Calculated properties

amorphous InGaZnO_x (In/Ga/Zn molar ratio 2/2/1), H atom (of a hydroxyl; nearest O at 0.975 and 2.08 Å; its O has Zn at 2.00 Å (which has 4 O), Ga at 2.01 Å (6 O), In at 2.31 Å (6 O)) at interstitial H (charge -1; as a hydroxyl; nearest metals Ga at 2.4 Å, In at 2.4 Å, Zn at 2.5 Å, Zn at 2.7 Å and In at 3.1 Å) / LAK on r²SCAN geometries (remark: such values missed their lab check, which had only other elements; a learned potential made the glass; metals trap two of the electrons, and in HSE06 such forms are almost never as stable as charge +1; includes a lasting rearrangement of the glass) / ²H NMR quadrupolar coupling parameter C_Q 0.262 MHz / quadrupolar asymmetry 0.02
amorphous InGaZnO₄, H atom (neighbours Zn at 1.70 Å (which has 4 O), Ga at 1.86 Å (5 O); nearest O at 2.43 and 2.57 Å) at interstitial H (charge -1; as H on metal; nearest metals Zn at 1.7 Å, Ga at 1.9 Å, In at 3.0 Å, In at 3.3 Å and Zn at 3.4 Å) / r2SCAN meta-GGA (remark: such values missed their lab check, which had only other elements; a learned potential made the glass; usually not the lowest form at this charge) / ²H NMR quadrupolar coupling parameter C_Q 0.037 MHz / quadrupolar asymmetry 0.86
amorphous InGaZnO_x (In/Ga/Zn molar ratio 5/1/6), H atom (neighbours In at 1.89 Å (which has 4 O), Zn at 1.99 Å (3 O), In at 2.40 Å (4 O); nearest O at 2.62 and 2.67 Å) at an O vacancy holding one H (charge +1; as H on metal; the missing O was bonded to 2 In and 2 Zn; nearest metals Zn at 2.0 Å, In at 2.2 Å, Zn at 2.2 Å, In at 2.3 Å and Ga at 3.7 Å) / r2SCAN meta-GGA (remark: such values missed their lab check, which had only other elements; a learned potential made the glass) / ²H NMR quadrupolar coupling parameter C_Q 0.035 MHz / quadrupolar asymmetry 0.63
amorphous indium gallium oxide with an atomic In:Ga ratio of 1:2, H atom (neighbours In at 1.87 Å (which has 5 O), In at 1.88 Å (5 O); nearest O at 2.47 and 2.47 Å) at interstitial H (charge -1; as H on metal; nearest metals In at 1.9 Å, In at 1.9 Å, Ga at 2.7 Å, Ga at 2.8 Å and Ga at 3.3 Å) / r2SCAN meta-GGA (remark: such values missed their lab check, which had only other elements; a learned potential made the glass; usually not the lowest form at this charge) / ²H NMR quadrupolar coupling parameter C_Q 0.067 MHz / quadrupolar asymmetry 0.17
amorphous InGaZnO_x (In/Ga/Zn molar ratio 2/1/1), H atom (neighbours In at 1.83 Å (which has 4 O), In at 2.09 Å (5 O); nearest O at 2.90 and 2.97 Å) at an O vacancy holding one H (charge +1; as H on metal; the missing O was bonded to 2 In and 1 Ga; nearest metals In at 2.1 Å, In at 2.1 Å, Ga at 2.8 Å, Zn at 3.7 Å and Ga at 3.9 Å) / r2SCAN meta-GGA (remark: such values missed their lab check, which had only other elements; a learned potential made the glass; includes a lasting rearrangement of the glass) / ²H NMR quadrupolar coupling parameter C_Q 0.053 MHz / quadrupolar asymmetry 0.21
amorphous In-Ga oxide (In:Ga = 1:1), H atom (of a hydroxyl; nearest O at 1.013 and 1.54 Å; its O has Ga at 1.92 Å (which has 5 O), In at 2.21 Å (4 O), In at 2.65 Å (7 O)) at interstitial H (charge -1; as a hydroxyl; nearest metals Ga at 2.3 Å, In at 2.5 Å, In at 2.7 Å, In at 2.7 Å and In at 2.9 Å) / HSE06 on r²SCAN geometries (remark: such values missed their lab check, which had only other elements; a learned potential made the glass; metals trap two of the electrons, and in HSE06 such forms are almost never as stable as charge +1) / ²H NMR quadrupolar coupling parameter C_Q 0.159 MHz / quadrupolar asymmetry 0.11
amorphous InGaZnO_x (In/Ga/Zn molar ratio 10/1/1), H atom (of a hydroxyl; nearest O at 0.972 and 2.59 Å; its O has Zn at 2.06 Å (which has 4 O), In at 2.24 Å (6 O), In at 2.30 Å (6 O)) at interstitial H (charge -1; as a hydroxyl; nearest metals Zn at 2.5 Å, In at 2.6 Å, In at 2.7 Å, In at 3.4 Å and In at 3.6 Å) / HSE06 on r²SCAN geometries (remark: such values missed their lab check, which had only other elements; a learned potential made the glass; it may ionize in a larger cell; metals trap two of the electrons, and in HSE06 such forms are almost never as stable as charge +1; includes a lasting rearrangement of the glass) / ²H NMR quadrupolar coupling parameter C_Q 0.287 MHz / quadrupolar asymmetry 0.03
amorphous Ga-Zn oxide (Ga:Zn = 2:1), H atom (neighbours Ga at 1.55 Å (which has 3 O); nearest O at 2.64 and 2.69 Å; H at 2.20 Å) at an O vacancy holding two H (charge 0; as two H on metals; the missing O was bonded to 3 Ga; nearest metals Ga at 1.9 Å, Ga at 2.0 Å, Ga at 2.4 Å, Ga at 3.3 Å and Ga at 3.4 Å) / r2SCAN meta-GGA (remark: such values missed their lab check, which had only other elements; a learned potential made the glass) / ²H NMR quadrupolar coupling parameter C_Q 0.077 MHz / quadrupolar asymmetry 0.10
amorphous InGaZnO_x (In/Ga/Zn molar ratio 2/1/2), H atom (neighbours In at 1.80 Å (which has 4 O), Zn at 1.80 Å (4 O); nearest O at 2.48 and 2.55 Å) at interstitial H (charge -1; as H on metal; nearest metals In at 1.8 Å, Zn at 1.8 Å, In at 3.0 Å, Zn at 3.1 Å and Zn at 3.2 Å) / LAK on r²SCAN geometries (remark: such values missed their lab check, which had only other elements; a learned potential made the glass; usually not the lowest form at this charge) / ²H NMR quadrupolar coupling parameter C_Q 0.043 MHz / quadrupolar asymmetry 0.79
amorphous indium zinc oxide with an atomic In:Zn ratio of 1:1, H atom (of a hydroxyl; nearest O at 1.031 and 1.49 Å; its O has Zn at 1.96 Å (which has 4 O), Zn at 2.03 Å (5 O), Zn at 2.04 Å (4 O)) at interstitial H (charge -1; as a hydroxyl; nearest metals Zn at 2.5 Å, Zn at 2.6 Å, Zn at 2.7 Å, In at 2.8 Å and Zn at 3.0 Å) / HSE06 on r²SCAN geometries (remark: such values missed their lab check, which had only other elements; a learned potential made the glass; it may ionize in a larger cell; metals trap two of the electrons, and in HSE06 such forms are almost never as stable as charge +1; includes a lasting rearrangement of the glass) / ²H NMR quadrupolar coupling parameter C_Q 0.130 MHz / quadrupolar asymmetry 0.05
amorphous indium zinc oxide with an atomic In:Zn ratio of 2:1, H atom (of a hydroxyl; nearest O at 0.984 and 1.73 Å; its O has Zn at 1.96 Å (which has 4 O), In at 2.30 Å (5 O), In at 2.49 Å (7 O)) at interstitial H (charge -1; as a hydroxyl; nearest metals In at 2.3 Å, Zn at 2.3 Å, In at 2.4 Å, In at 2.5 Å and In at 2.9 Å) / r2SCAN meta-GGA (remark: such values missed their lab check, which had only other elements; a learned potential made the glass; it may ionize in a larger cell; metals trap two of the electrons, and in HSE06 such forms are almost never as stable as charge +1; includes a lasting rearrangement of the glass) / ²H NMR quadrupolar coupling parameter C_Q 0.229 MHz / quadrupolar asymmetry 0.05
amorphous InGaZnO_x (In/Ga/Zn molar ratio 1/2/1), H atom (neighbours Zn at 1.73 Å (which has 3 O), In at 1.97 Å (5 O); nearest O at 2.78 and 2.81 Å) at an O vacancy holding one H (charge -1; as H on metal; the missing O was bonded to 1 In, 2 Ga and 1 Zn; nearest metals Zn at 1.8 Å, In at 2.2 Å, Ga at 2.4 Å, Ga at 3.1 Å and Zn at 3.4 Å) / HSE06 on r²SCAN geometries (remark: such values missed their lab check, which had only other elements; a learned potential made the glass; it may ionize in a larger cell; metals trap two of the electrons, and in HSE06 such forms are almost never as stable as charge +1) / ²H NMR quadrupolar coupling parameter C_Q 0.053 MHz / quadrupolar asymmetry 0.27